First-principles data

Formula & Symmetry & System & Functional & Result \\
\hline
monoclinic WGe₂SiO₈ & C2 & - & GGA-PBE & calculated band gap 1.49 eV \\
MgAl2S2Se2 & R-3m & -2.4% biaxial strain in the (0001) plane & LDA & me* 0.42 m₀ \\
monoclinic SnCSi₂O₈ & C2 & (010) biaxial strain, ε = +3% & GGA-PBE & calculated band gap 2.89 eV \\
monoclinic FeNiBr₄ & C2/m & - & rev-vdW-DF2 & Br-site bond length averaged over the 3 nearest neighbours 2.571 Å \\
hexagonal InB₂As₃ & P6̄m2 & at a pressure of 4 GPa & LDA & density of states within about 0.4 eV of the Fermi energy 0.290 states/eV per atom \\
KAg2PS4 & I-42m & +3% biaxial strain in the (100) plane, other dimensions held & GGA-PBE & calculated direct gap Eg,dir 1.964 eV \\
Mn4Ta4Si7 & I4/mmm & - & GGA-PBE & a-axis lattice constant 12.76 Å; cell length c 4.959 Å \\
tetragonal Ni₆SbTe₂ & I4mm & - & LDA & volume 14.5 Å^3/atom \\